{"formula": "ordered Ba1.5Sr1.5AsN", "sg": "No. 194", "xc": "r2SCAN+rVV10", "heat of formation [eV/atom]": -1.08}
{"formula": "Zr3In", "sg": "No. 194", "xc": "r2SCAN meta-GGA", "heat of formation [eV/atom]": -0.27}
{"formula": "Hf2NbTe2", "sg": "No. 139", "xc": "r2SCAN+rVV10", "heat of formation [eV/atom]": -0.69}
{"formula": "Sr2Cu3O5", "sg": "No. 65", "xc": "r2SCAN+U", "heat of formation [eV/atom]": -1.75}
{"formula": "inverse perovskite Ti3InN", "xc": "r2SCAN+rVV10", "heat of formation [eV/atom]": -1.01}
{"formula": "Y3Co4", "sg": "No. 12", "xc": "r2SCAN meta-GGA", "heat of formation [eV/atom]": 0.01}
{"formula": "LiTi4O8", "sg": "F-43m", "xc": "r2SCAN meta-GGA", "heat of formation [eV/atom]": -3.14}
{"formula": "Li2CrO4 (lithium chromate)", "sg": "No. 31", "observed": "Li2CrO4 (R-3): formation enthalpy -331.9 kcal/mol (298 K)", "xc": "r2SCAN meta-GGA", "heat of formation [eV/atom]": -2.12}
{"formula": "Ga2Ge4O10(O2)", "sg": "P-1", "xc": "r2SCAN+rVV10", "heat of formation [eV/atom]": -1.69}
{"formula": "CaGaP", "sg": "No. 63", "xc": "r2SCAN meta-GGA", "heat of formation [eV/atom]": -0.95}
{"formula": "NbVO5", "sg": "Pnma", "xc": "r2SCAN+rVV10", "heat of formation [eV/atom]": -2.73}
{"formula": "Ag6Si2O7", "sg": "P2/c", "xc": "HSE06 hybrid DFT", "heat of formation [eV/atom]": -1.18}
{"formula": "SrCaGe", "sg": "Pnma", "xc": "HSEsol", "heat of formation [eV/atom]": -0.68}
{"formula": "NdAgO2", "sg": "No. 166", "xc": "r2SCAN meta-GGA", "heat of formation [eV/atom]": -2.33}
{"formula": "Zr8Sn", "sg": "No. 139", "xc": "r2SCAN meta-GGA", "heat of formation [eV/atom]": -0.15}
{"formula": "Ba3Cu4As4", "sg": "C2/m", "xc": "r2SCAN meta-GGA", "heat of formation [eV/atom]": -0.76}
{"formula": "BaHg2Sn2", "sg": "No. 12", "xc": "r2SCAN meta-GGA", "heat of formation [eV/atom]": -0.47}
{"formula": "Mo3Pd", "sg": "No. 223", "xc": "r2SCAN meta-GGA", "heat of formation [eV/atom]": 0.11}
{"formula": "ilmenite-type manganese metagermanate", "sg": "No. 148", "xc": "r2SCAN meta-GGA", "heat of formation [eV/atom]": -1.89}
{"formula": "orthorhombic neptunium", "xc": "r2SCAN meta-GGA", "heat of formation [eV/atom]": 0.00}
{"formula": "Ba2YAlTe5", "sg": "No. 36", "xc": "r2SCAN meta-GGA", "heat of formation [eV/atom]": -1.61}
{"formula": "Ti2Pd3Pt3", "sg": "No. 194", "xc": "r2SCAN meta-GGA", "heat of formation [eV/atom]": -0.83}
{"formula": "Ga4SnSb2S", "sg": "I-42m", "xc": "r2SCAN+rVV10", "heat of formation [eV/atom]": -0.23}
{"formula": "Ca2Rh2Al", "sg": "No. 15", "xc": "r2SCAN meta-GGA", "heat of formation [eV/atom]": -0.67}
{"formula": "Er5P4S", "sg": "No. 87", "xc": "r2SCAN meta-GGA", "heat of formation [eV/atom]": -2.01}
{"formula": "GaPO4 (gallium phosphate)", "sg": "No. 82", "observed": "GaPO4 (trigonal, P3121): formation enthalpy -1413 kJ/mol", "xc": "r2SCAN meta-GGA", "heat of formation [eV/atom]": -2.30}
{"formula": "Ti2ZnIn", "sg": "P4/mmm", "xc": "r2SCAN meta-GGA", "heat of formation [eV/atom]": -0.27}
{"formula": "Ca4GeO6", "sg": "No. 167", "xc": "r2SCAN meta-GGA", "heat of formation [eV/atom]": -2.87}
{"formula": "LiMgAg3", "sg": "No. 11", "xc": "r2SCAN meta-GGA", "heat of formation [eV/atom]": -0.16}
{"formula": "Nb2Se9", "sg": "No. 2", "xc": "r2SCAN+rVV10", "heat of formation [eV/atom]": -0.59}
{"formula": "MoPd4", "sg": "No. 166", "xc": "optB86b-vdW", "heat of formation [eV/atom]": -0.05}
{"formula": "Ca2Ga2S5", "sg": "No. 61", "xc": "r2SCAN meta-GGA", "heat of formation [eV/atom]": -1.54}